Simulation summary

| Compound | Space group | Case | Theory | Remark | Result |
|---|---|---|---|---|---|
| LuLaO3 | P3m1, No. 156 | under 16 GPa | DFT-PBE | without LO-TO splitting | highest phonon wavenumber at q = 0 (without LO–TO splitting) 557 cm^-1 |
| SiGe | P-6m2, No. 187 | under biaxial strain of -1% in the (10-10) plane | DFT (LDA) | - | strain energy Es 2.664 meV/atom; average in-plane normal stress (+ tensile, − compressive) -2.109 GPa |
| CoLa2O4 | Cmce, No. 64 | input geometry: Cmc2_1, No. 36 | TPSS | - | net magnetization 0.2 μ_B/atom |
| MoSiC2 | P3m1 | +1.5% biaxial strain in the (11-20) plane | DFT-PBEsol | - | volume 12 Å^3/atom |
| Cd2SSe | Cm, No. 8 | ordered Cm structure with 56% unlike-atom pairs | DFT-PBE | - | enthalpy of formation -0.6 eV/atom |
| Lu2Se3 | R-3c, No. 167 | at the lattice parameters of Lu2S3 | DFT-r2SCAN | - | electron effective mass m* 0.62 m_0 |
| Pt2Ti2SiGe | P-4m2, No. 115 | - | DFT-PBE | - | length of lattice vector a 4.200 angstrom; c-axis length 11.89 angstrom; calculated density 9.285 g/cm3; mean nearest-neighbour (NN) spacing 2.563 angstrom; minimum first-shell coordination distance d_min of Pt 2.541 angstrom; longest center-to-vertex distance in the Pt coordination polyhedron 2.604 angstrom |
| Bi2Ni2Sr | P21/m, No. 11 | - | DFT-PBE | - | volume 23 Å^3/atom |
| Pb2NaCsBr6 | P4/mmm, No. 123 | at the lattice parameters of CsNaPb2I6 | DFT-PBE | - | direction-averaged hole mass mh (harmonic mean) 0.249 m_0 |
| SbFeO3 | R3m, No. 160 | +1.5% [0001] uniaxial strain | DFT-HSE06 | - | computed bandgap 3.3 eV |
| Cs5NaSe3 | P-62m | - | DFT-r2SCAN | doubtful | direction-averaged hole mass mh (harmonic mean) 1.010 m_0 |
| LaSi2NbO8 | I-4m2, No. 119 | under biaxial strain of +0.75% in the (001) plane | DFT-PBE | - | length of lattice vector a 6.998 angstrom; c-axis length 6.006 angstrom; calculated density 4.696 g/cm3; mean nearest-neighbour (NN) spacing 1.758 angstrom; minimum first-shell coordination distance d_min of La 2.366 angstrom; longest center-to-vertex distance in the La coordination polyhedron 2.464 angstrom |
| rock-salt GeC | Fm-3m, No. 225 | under biaxial strain of +1.5% in the (001) plane | GFN1-xTB (tight binding) | - | volume 11 Å^3/atom |
| ZnPdBaAs2 | C2/m, No. 12 | under biaxial strain of +0.8% in the (001) plane | revPBE | - | D(E) averaged from about 0.2 eV below to about 0.2 eV above EF 0.460 states/eV per atom |
| In3PAsSb | Cm, No. 8 | - | DFT-PBEsol | - | bulk elastic modulus 54 GPa |
| Ti3CN2 | P-3m1, No. 164 | under biaxial strain of +0.5% in the (0001) plane | DFT-PBE | - | D(E) averaged from about 0.2 eV below to about 0.2 eV above EF 0.397 states/eV per atom; strain energy Es 0.823 meV/atom; average in-plane normal stress (+ tensile, − compressive) 2.820 GPa |